Calculated properties

We ran spin-polarised G0W0@r2SCAN (with r2SCAN+U's spin-orbit coupling added) on AlCrO₃ [R-3] (start: r²SCAN) and found that its Eg (r²SCAN+G₀W₀+SOC) is 4.82 eV, its conduction band edge spin splitting (r2SCAN+G0W0 with SOC) is 0.00 eV and its onset of unoccupied d states measured from the conduction band bottom (G0W0+SOC, r2SCAN starting point) is 0.00 eV.
When Lu₁₆O₅₆TeTi₁₅ [R-3m] is calculated with r2SCAN, the mean atomic volume is 12 Å3/atom.
We ran r2SCAN on Sr2Rh3 [Cmce] and found that its density is 7.15 g cm⁻³, its energy relative to competing phases is 9 meV/atom, its atomization energy per atom is 4.23 eV atom⁻¹ and its DOS at EF is 0.62 per eV per atom.
We ran r2SCAN on C₃₂GdN₃₂NaNi₈Zn₆ [I-4] and found that its E_form is 0.1 eV atom⁻¹.
We ran r2SCAN on the (010) surface of Sm4Re3Al5 [C2221] and found that its E_surf is 1.4 J/m^2.
When a (11-20)-oriented surface of BClS [P3m1] is calculated with r2SCAN+rVV10, the E_surf is 0.1 J/m^2.
We ran r2SCAN on a (0001)-oriented surface of MgMoO₆Pt [P312] and found that its ionisation energy is 7.3 eV.
We ran r2SCAN on AcGe₃Rh [I4mm] and found that its E_form is -0.8 eV atom⁻¹.
When YF3 [P-3c1] is calculated with r2SCAN+rVV10, the calculated band-gap energy is 8.5 eV.
We ran r2SCAN+rVV10 on LiS₂Sc [R-3m] and found that its shear modulus μ is 42 GPa and its Young's modulus is 102 GPa.
When a (0 0 1)-oriented surface of La₃O₁₂Sc₅ [Pm] is calculated with r2SCAN, the E_surf is 1.3 J/m^2.
We ran r2SCAN on SiB6 [R-3m] and found that its shear modulus μ is 89 GPa and its Young's modulus is 222 GPa. Experiment gives SiB6 (phase not stated) a Young's modulus of 330 GPa.
When P-AlCTi₃ is calculated with r2SCAN, the density is 4.19 g cm⁻³, the energy relative to competing phases is -10 meV/atom, the atomization energy per atom is 5.72 eV atom⁻¹ and the DOS at EF is 0.53 per eV per atom.
When ordered In₀.₅Ga₀.₅S [P2₁/m] is calculated with r2SCAN, the shear modulus μ is 15 GPa and the Young's modulus is 36 GPa.
When BaCdSiTe₄ [Ama2] is calculated with r2SCAN+rVV10, the bulk elastic modulus is 25 GPa.
When Ba₄CuO₁₂Ti₃ [C2/m] is calculated with r2SCAN+U, the E_form is -3.0 eV atom⁻¹.
We ran r2SCAN+rVV10 on Cs3CaSn2Br9 [Ima2] and found that its mean atomic volume is 37 Å3/atom.
When GaGe₂Mg₂P₅ [C222₁] is calculated with r2SCAN, the bulk elastic modulus is 74 GPa.
When Mg₃N₃Sc [P6₃/mmc] is calculated with HSE06, the calculated band-gap energy is 3.1 eV.
We ran r2SCAN on Hf₁₅Mg₁₆N₃₂Pb [P-4m2] and found that its magnetic moment per atom is 0.0 μB/atom.
We ran r2SCAN on Co₃GaLu₂ [P6₃/mmc] and found that its E_form is -0.4 eV atom⁻¹.
When a neutral O vacancy in BaCa3Te4O16 [P2] (O-rich) is calculated with r2SCAN, the defect formation energy is 1.8 eV.
When Al₈La₇O₂₄Y [Pm-3m] is calculated with HSE06, the calculated band-gap energy is 4.8 eV.
When a (0001)-oriented surface of C₂Hf₃Sb₂ [R-3m] is calculated with r2SCAN (remark: on (0001), next to Sb), the H₂O dissociated-state energy with the fragments next to each other (r2SCAN meta-GGA) is 2.03 eV.
We ran r2SCAN on a (1 1 2)-oriented surface of ordered Na₃Sb₀.₅P₀.₅ [I4₁/amd] and found that its E_surf is 0.3 J/m^2.
When a (11-20)-oriented surface of InPt [P6₃/mmc] is calculated with r2SCAN, the E_surf is 1.1 J/m^2.
We ran r2SCAN on GeS₂Sc₃ [I4/mmm] and found that its calculated band-gap energy is 0.0 eV.
When Cu₂Se₃Si [Imm2] is calculated with r2SCAN+rVV10, the bulk elastic modulus is 76 GPa.
We ran r2SCAN on a neutral O-site vacancy (VO) in HfO₃Pb [R-3] and found that its vacancy-induced change in total magnetic moment is 0.00 μB.
When IrLiPd₃Zn₃ [R-3m] is calculated with r2SCAN, the bulk elastic modulus is 161 GPa.
When a (0 1 0)-oriented surface of AlCuN₄Si₂ [Pc] is calculated with r2SCAN, the ionisation energy is 4.6 eV.
When Mg₁₂RhTe₁₆Zn₃ [I-43m] is calculated with r2SCAN+rVV10, the mean atomic volume is 32 Å3/atom.